{"compound": "In1 Ta2", "space_group": "I4/mmm, tetragonal", "method": "hybrid DFT (HSE06)", "formation energy per atom [eV atom⁻¹]": 0.05}
{"compound": "Cd2 Sc1", "space_group": "P6/mmm, hexagonal", "method": "DFT (LDA)", "formation energy per atom [eV atom⁻¹]": -0.31}
{"compound": "Al1 Pd2 Sb1 Zr2", "space_group": "I-42d, tetragonal", "method": "DFT (LDA)", "remark": "doubtful: it includes the strain energy of another functional's geometry", "formation energy per atom [eV atom⁻¹]": -0.81}
{"compound": "Ag1 Mg2 Pd1", "space_group": "P4/mmm, tetragonal", "method": "DFT (r2SCAN)", "formation energy per atom [eV atom⁻¹]": -0.48}